DFT results

| formula | symmetry | case | method | heat of formation [eV atom⁻¹] |
|---|---|---|---|---|
| Dy₃Se₆Y | #146 | - | r2SCAN meta-GGA | -2.17 |
| CaPd3 | P63/mmc | - | r2SCAN meta-GGA | -0.49 |
| F₂HInK₂Se₂ | #20 | - | r2SCAN+rVV10 | -1.77 |
| HfGe3O8 | P2/c | - | r2SCAN meta-GGA | -2.29 |
| Ba3SrGe2 | P-62m | - | r2SCAN meta-GGA | -0.61 |
| CuNi₃O | #221 | - | r2SCAN meta-GGA | -0.15 |
| La2Sb2O7Cl2 | C2/m | - | r2SCAN meta-GGA | -2.40 |
| Pd₃Ti | #194 | - | DFT-LDA | -0.69 |
| AcWN3 | P41 | - | HSE06 hybrid DFT | -1.00 |
| radium nitrate (Ra(NO₃)₂) | #166 | no spin | r2SCAN+rVV10 | -1.16 |
| B₂O₄Ra | #60 | - | r2SCAN+rVV10 | -2.86 |
| Ga₂O₆RhSc | #11 | - | r2SCAN meta-GGA | -2.21 |
| HgNb₈P₄Se₈ | #187 | no spin | r2SCAN+rVV10 | -0.96 |
| AgCs₂SbTe₄ | #70 | - | r2SCAN meta-GGA | -0.61 |
| LiBe2InTe4 | I-4 | - | r2SCAN+rVV10 | -0.58 |
| ThRuZnH2 | P63/mmc | - | DFT (PBEsol) | -0.42 |
| Ga₃N₃OZn | #1 | - | r2SCAN+rVV10 | -0.92 |
| MoN₂Zn | #186 | - | r2SCAN meta-GGA | -0.42 |
| C₁₂GeSi₁₁ | #157 | - | r2SCAN+rVV10 | -0.27 |
| Mn3H13P7O17 | P1 | - | r2SCAN+U+rVV10 | -1.53 |
| AlBe₂CN | #185 | - | r2SCAN meta-GGA | -0.71 |
| NdPtSn | P-62m | - | r2SCAN meta-GGA | -1.14 |
| Li₂O₂Pb | #2 | - | HSEsol | -1.54 |
| NiRhSb₂ | #58 | - | r2SCAN meta-GGA | -0.38 |
| ClGaHgS₂ | #82 | - | r2SCAN+rVV10 | -0.72 |
| Mo₂N₃ | #8 | - | r2SCAN meta-GGA | -0.51 |
| La4Ga3IrO12 | P21/c | - | r2SCAN meta-GGA | -2.78 |
| Ga₂KS₄Tl | #15 | - | r2SCAN meta-GGA | -1.01 |
| Co₅Eu | #63 | - | r2SCAN meta-GGA | 0.06 |
| Mg5Tc2N8 | Pc | - | r2SCAN meta-GGA | -0.62 |
| Ca₁₆O₄₈Sn₁₅W | #146 | - | B3LYP | -2.38 |
| As₄Hg₃In₂Se₁₂ | #112 | - | r2SCAN+rVV10 | -0.25 |